At the LAK on r²SCAN geometries level, a Zn atom (bonded to 4 O; 3.52 Å from the defect) at interstitial H (charge -1; as H on metal; nearest metals Ga at 1.5 Å, Ga at 2.6 Å, Zn at 2.9 Å, Zn at 3.0 Å and Ga at 3.1 Å) in amorphous GaZnO_x (Ga/Zn = 1/2) (remark: such values missed their lab check; a learned potential made the glass; usually not the lowest form at this charge; includes a lasting rearrangement of the glass) shows a ⁶⁷Zn quadrupolar coupling constant C_Q of 24.6 MHz.
At the HSE06 on r²SCAN geometries level, a Zn atom (bonded to 4 O; to 5 O without the defect; 2.44 Å from the defect) at an O vacancy (charge +2; the missing O was bonded to 4 Zn; nearest metals Zn at 1.9 Å, Zn at 2.0 Å, Zn at 2.3 Å, Zn at 2.4 Å and Ga at 2.9 Å) in amorphous GaZnO_x (Ga/Zn = 1/5) (remark: such values missed their lab check; a learned potential made the glass) shows a ⁶⁷Zn quadrupolar coupling constant C_Q of 18.0 MHz.